DFT results

F3 O3 Sb1 Zr1 (R3) was studied in r²SCAN, where its modulus of rigidity equals 40 GPa and its E equals 83 GPa.